With transition-state theory on optB88-vdW//r2SCAN+rVV10, we obtain for Hf(NO3)4 adsorbed on a full inhibitor layer of (dimethylamino)trimethylsilane (bound by SiMe3(NMe2) + H* → SiC3H9* + C2H7N; 2.8 per nm²) on a-SiO$_{2}$ (4.1 OH/nm²) (cell footprint 1.45 nm²) (remark: not checked against measurements; one patch of a glass that a learned potential made; the slab has a lower form; with estimated vibrations) an Arrhenius activation energy for molecular desorption (250 °C) of 0.81 eV, a log10 of the molecular desorption rate constant in s⁻¹ at 150 °C of 7.9, a log10 of the molecular desorption rate constant in s⁻¹ at 250 °C of 9.8 and a log10 of the molecular desorption rate constant in s⁻¹ at 350 °C of 11.1.